{"compound": "Sn2CuIn", "space_group": "P-6m2", "method": "PET-OMat-S (machine-learned potential)", "atomic volume [Å³/atom]": 24.3}